DFT results

| Formula | Symmetry | Theory | Remark | ΔHf [eV per atom] |
|---|---|---|---|---|
| Sc₂BaSnO₆ | R3 | DFT-PBEsol | - | -2.87 |
| Sr₂HgP₂ | I4/mmm | BLYP | - | -1.01 |
| SrAuZnSi₂ | I4̄m2 | WC | - | -0.48 |
| Mg₄InGaNb₂N₈ | Pm | DFT (r2SCAN) | - | -0.97 |
| Cd4N2BrI | R-3m | PET-MAD-S 1.6 (machine-learned potential) | - | -0.03 |
| Rh₃Al₅ | Cmm2 | DFT-PBEsol | - | -0.66 |
| HfMnRuRh | F-43m | DFT (LDA) | - | -0.33 |
| Ga₂Al₃P₃As₂ | R3m | DFT (LDA) | doubtful: it includes the strain energy of another functional's geometry | -0.49 |
| Sr₂WO₅ | C2/c | GAM | doubtful | -2.28 |
| CsNaI₂ | P4/nmm | MS0 | - | -1.60 |
| CsNa₅Bi₂ | P3m1 | DFT-PBEsol | - | -0.37 |
| Pt4AlGe3 | Pm | PET-OMAD-S (machine-learned potential) | - | -0.63 |
| SnPb₅Si₂ | Amm2 | DFT-PBEsol | - | 0.37 |
| La₂LuZr₃Ga₄ | C222 | OFR2 | doubtful: it includes the strain energy of another functional's geometry | -0.46 |
| CsLiCdTeSe | C2221 | DFT-PBEsol | - | -0.97 |
| LuGeS | P4/nmm | r²SCAN+SOC | - | -1.45 |
| Cd₅S₂SeTe₂ | R3m | PET-OMat-S (machine-learned potential) | - | -0.53 |
| BeZn₃S₄ | Amm2 | DFT-PBEsol | - | -0.87 |
| CsRbThSrS4 | P2/m | DFT-PBEsol | - | -1.84 |
| MgCdSeTe | I2₁2₁2₁ | DFT (r2SCAN) | - | -0.94 |
| Zr₂ZnGa₃ | R3̄m | vdW-DF2 | - | -0.25 |
| WTiSe3Te | P3m1 | HSE06+D3(BJ) | - | -0.73 |
| ScLuO₃ | P6̄m2 | DFT-PBEsol | - | -3.41 |
| ZrTaFe₂ | P4/mmm | DFT (LDA) | doubtful: it includes the strain energy of another functional's geometry | -0.23 |